Task: estimate the r2SCAN+rVV10 result for Mg₉Se₈Br₂ (R3̄m).
Answer: min ω_opt(Γ) 22 1/cm, top of the phonon spectrum at Γ with the LO–TO correction applied 337 1/cm and smallest eigenvalue of the total (electronic + ionic) static dielectric tensor 9.91